Relaxed structures from a DFT study of these cases:
- MoCl5 adsorbed on hydroxylated hexagonal La2O3(0001), with 10.0 OH per nm²
- the reaction MoCl5 → MoCl4* + Cl* on hydroxylated hexagonal La2O3(0001), with 10.0 OH per nm²
- the reaction O-H* + MoCl5 → O-MoCl4* + HCl on hydroxylated hexagonal La2O3(0001), with 10.0 OH per nm²

They can include metastable forms and reference structures, such as a clean host or a free molecule. Learned potentials proposed many of the starting structures, and made any amorphous part.

A slab (Cl5H12La36MoO60, net moment 1 μB), relaxed in r2SCAN+rVV10 with the first 45 atoms held:
114
Lattice="11.7859 0 0 -5.893 10.2069 0 0 0 32.5" pbc="T T F"
O 1.963 1.134 6
O 5.891 1.134 6
O 9.82 1.134 6
O -0.001 4.536 6
O 3.927 4.536 6
O 7.856 4.536 6
O -1.966 7.938 6
O 1.963 7.938 6
O 5.891 7.938 6
La -0.001 2.267 6.603
La 3.928 2.267 6.603
La 7.856 2.267 6.603
La -1.965 5.67 6.603
La 1.963 5.67 6.603
La 5.892 5.67 6.603
La -3.93 9.072 6.603
La -0.001 9.072 6.603
La 3.928 9.072 6.603
O 3.926 0 8.106
O 7.855 0 8.106
O 11.784 0 8.106
O 1.962 3.402 8.106
O 5.891 3.402 8.106
O 9.82 3.402 8.106
O -0.002 6.805 8.106
O 3.926 6.805 8.106
O 7.855 6.805 8.106
La 1.96 1.131 9.585
La 5.888 1.131 9.585
La 9.817 1.131 9.585
La -0.005 4.533 9.585
La 3.924 4.533 9.585
La 7.853 4.533 9.585
La -1.969 7.936 9.585
La 1.96 7.936 9.585
La 5.888 7.936 9.585
O -0.004 2.265 10.241
O 3.924 2.265 10.241
O 7.853 2.265 10.241
O -1.968 5.668 10.241
O 1.96 5.668 10.241
O 5.889 5.668 10.241
O -3.933 9.07 10.241
O -0.004 9.07 10.241
O 3.924 9.07 10.241
O 5.861 1.046 12.013
O 1.901 1.172 12.039
O 9.877 1.183 12.027
O 5.891 7.931 11.95
O 3.973 4.569 12.099
O 7.78 4.566 12.069
O -1.887 7.861 12.134
O 1.944 7.911 12.153
O -0.004 4.566 12.269
La 3.898 2.235 12.683
La 7.84 2.212 12.696
La 5.886 5.777 12.72
La -3.948 9.072 12.692
La 0.007 9.078 12.691
La 4 9.122 12.729
La -0.018 2.249 12.775
La -2.069 5.616 12.763
La 2.046 5.64 12.792
O 5.826 2.73 14.223
O -5.681 9.893 14.183
O 2.459 3.249 14.346
O 9.143 3.279 14.34
O -3.97 7.116 14.271
O 4.059 7.299 14.282
O 3.627 0.039 14.37
O 8.159 0.225 14.396
H 5.886 3.608 14.672
O 0.053 8.664 15.073
O 5.84 5.186 15.19
O -1.566 5.846 15.19
O 1.729 5.855 15.185
O -0.146 2.402 15.28
La 1.832 1.19 15.593
La 5.934 7.789 15.742
La 5.834 0.774 15.837
La 8.067 4.728 15.849
La -2.114 8.04 15.778
La 2.216 8.063 15.836
La 9.552 1.447 15.935
La 3.746 4.585 15.918
La 0.023 4.539 16.125
O 3.917 2.17 16.628
O 7.253 2.582 16.722
O 4.507 9.519 16.702
O -4.089 9.326 16.781
O 4.019 6.741 17.129
O 7.936 6.646 17.25
O -1.979 3.609 17.303
O 1.817 10.077 17.266
H 3.909 2.228 17.595
O 0.246 7.293 17.635
H 4.189 9.348 17.596
O -1.109 9.504 17.564
H 7.389 2.48 17.671
H -4.145 9.318 17.741
O 1.959 4.749 17.786
H -0.211 8.178 17.806
H 3.971 6.65 18.089
H -3.854 6.747 18.205
H 1.494 9.978 18.166
H -1.824 3.663 18.254
H -1.643 9.85 18.284
Cl 1.148 2.095 18.427
H 0.282 6.839 18.493
Cl 4.394 3.855 19.148
Mo 2.022 4.346 19.476
Cl -0.28 4.944 19.783
Cl 2.636 6.396 20.348
Cl 2.061 3.057 21.387
